Simulation summary

[r2SCAN+rVV10] C₁₀H₁₂N₂O₁₁S₂U [No. 2]: DOS effective mass m_d* of the conduction band = 37 m0, conduction-band effective DOS at 300 K = 5.8e+21 per cm³, gap to the next-higher conduction band = 0.00 eV, valence band DOS mass = 23 m0, valence-band effective DOS at 300 K = 2.7e+21 per cm³, energy separation ΔE to the next valence band = 0.00 eV
[r²SCAN] Zr₆CuO [No. 2]: CIE L* = 79, color coordinate a* = 1, CIE b* = 1, C* value in CIELAB color space = 1
[r²SCAN] Mg4HfPt15 [P4/mmm]: CIE L* = 84, color coordinate a* = -4, CIE b* = 1, C* value in CIELAB color space = 4
[HSE] dicalcium ferrite (Ca₂Fe₂O₅) [No. 69]: computed bandgap energy = 3.0 eV
[r²SCAN] Sc₂Te [No. 71]: shear modulus = 31.5 GPa, modulus of elasticity in tension = 81.8 GPa, Poisson's ratio = 0.30, crystallographic density D_x = 4.98 g/cm³, modulus of hydrostatic compression = 68.2 GPa, A_U = 3.3
[r²SCAN] HfFe3B2 [P6/mmm]: free-carrier plasma frequency = 5.02 eV, rms electron group velocity at E_F = 4.70 ×10⁵ m/s, λ × ρ_0 = 10.0 ×10⁻¹⁶ Ω m², minimum plasma frequency = 3.87 eV, maximum plasma frequency = 6.75 eV, resistivity scaling figure of merit ρλ for the best axis = 6.76 ×10⁻¹⁶ Ω m²
[r²SCAN] NbPtGa₂ [No. 123]: shear modulus = 57.8 GPa, modulus of elasticity in tension = 156 GPa, Poisson's ratio = 0.35, crystallographic density D_x = 11.4 g/cm³, modulus of hydrostatic compression = 176 GPa, A_U = 0.22
[r2SCAN+rVV10 shifted to the HSE06 gap] Ra₂ZrSe₄ [No. 139]: ordinary index n_o at 589 nm (E ⊥ c) = 3.38, refractive index n_c at 589 nm = 3.23
[HSE] Na3Hg2RhO6 [C2/m]: computed bandgap energy = 0.8 eV
[r2SCAN+rVV10] Cs3K2CuP2 [R-3m]: size of the Cu NMR quadrupolar coupling C_Q = 61.4 MHz, highest Cu NQR frequency = 30.7 MHz, EFG tensor eigenvalue V_zz for P = -0.66 ×10²¹ V/m², asymmetry parameter η of the P EFG tensor = 0.00
[HSE] Cr₂O₃F [No. 74]: computed bandgap energy = 0.1 eV
[r2SCAN+U] Gd₆PuO₁₂ [No. 148]: net spin moment = 0.0 μB/atom
[r²SCAN] Y₅In₂Ge [No. 140]: atomic volume = 28 Å3/atom
[r2SCAN+rVV10] LiAgSnBr₄ [No. 74]: average Bader volume of Li = 4.0 Å^3, average Bader volume of Ag = 20.2 Å^3, average Bader volume of Sn = 23.0 Å^3, average Bader volume of Br = 38.1 Å^3
[r²SCAN] Mg₂Ag₂Zn [No. 12]: imaginary part of the interband dielectric function at 3 eV = 7.6, imaginary part of the interband dielectric function at 5 eV = 1.9
[r2SCAN+rVV10 shifted to the HSE06 gap] ZrF₄·3H₂O [No. 2]: photon energy hν at the 1 per micron onset of direct absorption = 7.74 eV, computed onset–gap separation (E_onset − E_gap) = 0.09 eV, photon energy hν at the 10 per micron onset of direct absorption = 8.19 eV, α_direct at λ = 589 nm = 0.00 per μm, ideal solar cell efficiency for a 0.5 μm thick absorber with direct absorption only = 0.0 %
[r²SCAN] filled skutterudite TbRu₄P₁₂: EFG tensor eigenvalue V_zz for Tb = 0.00 ×10²¹ V/m², EFG tensor eigenvalue V_zz for Ru = 8.73 ×10²¹ V/m², asymmetry parameter η of the Ru EFG tensor = 0.00, size of the Ru NMR quadrupolar coupling C_Q = 97.1 MHz, highest Ru NQR frequency = 29.1 MHz, EFG tensor eigenvalue V_zz for P = -5.68 ×10²¹ V/m²
[r²SCAN] Hf₂Rh₂Al [No. 71]: hyperbolic spectral bandwidth Δ(ħω) = 0.00 eV, mean imaginary part of the interband dielectric function from 800 to 2500 nm = 33
[r²SCAN] NbW5 [Cmmm]: hyperbolic spectral bandwidth Δ(ħω) = 0.00 eV, mean imaginary part of the interband dielectric function from 800 to 2500 nm = 29
[r²SCAN] Hf₆NiRh₅ [No. 71]: CIE L* = 70, color coordinate a* = 8, CIE b* = 10, C* value in CIELAB color space = 13
[r2SCAN+U+rVV10] CsCoRhCl₆ [No. 5]: Bader partial charge averaged over Cs sites = 0.90 e, Bader partial charge averaged over Co sites = 1.27 e, Bader partial charge averaged over Rh sites = 1.03 e, Bader partial charge averaged over Cl sites = -0.53 e
[r²SCAN] Cs₂PbO₃ [No. 63]: EFG tensor eigenvalue V_zz for Cs = -5.93 ×10²¹ V/m², asymmetry parameter η of the Cs EFG tensor = 0.30, size of the Cs NMR quadrupolar coupling C_Q = 0.491 MHz, highest Cs NQR frequency = 0.104 MHz, EFG tensor eigenvalue V_zz for Pb = -15.8 ×10²¹ V/m², asymmetry parameter η of the Pb EFG tensor = 0.73
[r2SCAN+rVV10] K₂PrI₅ [No. 62]: minimum praseodymium–iodine bond distance d_min = 3.19 Å, minimum potassium–iodine bond distance d_min = 3.55 Å
[r²SCAN] HfTi₂Al₂ [No. 127]: shear modulus = 85.1 GPa, modulus of elasticity in tension = 204 GPa, Poisson's ratio = 0.20, crystallographic density D_x = 6.14 g/cm³, modulus of hydrostatic compression = 113 GPa, A_U = 0.19